First-principles data

formula & symmetry & case & method & result \\
\hline
Ag4In & No. 87 & - & DFT (r2SCAN) & cell parameter a 6.605 angstrom; cell parameter along the c axis 4.158 angstrom \\
(11-20) KMnVF6 surface & No. 149 & film thickness 10.9 Å & DFT (r2SCAN) & mean distance to the closest neighbouring atom 1.997 angstrom; height difference between the highest and lowest nuclei in the film 10.08 angstrom; shortest interatomic distance 1.814 angstrom \\
(100) alpha-Mg2C3 surface & - & film thickness 10.5 Å & hybrid DFT (HSE06) & CBM depth below vacuum 3.09 eV \\
KNaSn2Cl6 & No. 146 & neutral vacancy on the potassium sublattice, 40-atom supercell & DFT-PBEsol & average nearest-neighbor outward relaxation at the defect site 0.202 angstrom; maximum host-atom displacement Δr_max 0.511 angstrom \\